Computed values

CdZnTe₂ (P4̄m2, No. 115) by HSE06@PBE → calculated VBM–CBM gap 1.45 eV
HfMoSe4 (P-3m1) by DFT (LDA) → density of states N(E) averaged over approximately EF ± 0.4 eV 0.206 states/eV per atom
YGa₂N₃ (Immm, No. 71) by rev-vdW-DF2 → ΔEf -0.68 eV atom⁻¹
TaSiC₂ (P3m1, No. 156) by DFT-PBEsol → mean atomic volume 12.2 A^3/atom
Zr3HfO8 (P-4m2), +0.75% biaxial strain in the (001) plane by DFT-PBE → mean atomic volume 11.5 A^3/atom
GeBi₂S₂Te₂ (I4̄m2, No. 119) by DFT-PBE → mean atomic volume 29.0 A^3/atom
Bi₂SeTe₂ (C2/m, No. 12) by PBE+D3(BJ) → average distance from the Bi site to its first coordination shell 3.028 angstrom
Ge₃C (P4̄m2, No. 115) by MS2 → ΔEf 0.54 eV atom⁻¹